BeCd₂HgTe₄ (#121) | PBEsol+D3(BJ) (remark: doubtful: it includes the strain energy of another functional's geometry) | enthalpy of mixing ΔH_mix from the I4̄2m end members BeCd₃Te₄ and BeHg₃Te₄: 0.110 meV per atom